Simulation summary

DD-PBE0 on HSE06 geometries gives the B$_{N}$–v$_{N}$ pair in h-boron nitride (at the measured lattice, charge 0, spin 1/2, about Cs symmetry, nucleus: B with 2 N at 1.43 to 1.44 Å and 1 B at 1.58 Å, 1.58 Å from the atom with the most spin) an isotropic ¹¹B hyperfine coupling constant of -15.2 MHz, a dipolar hyperfine coupling T of ¹¹B (A∥ = a$_{iso}$ + 2T) of 2.49 MHz, a ¹¹B nuclear quadrupole coupling eQV_zz/h of 4.70 MHz and a net unpaired spin inside the atomic Voronoi polyhedron of 0.051 electrons.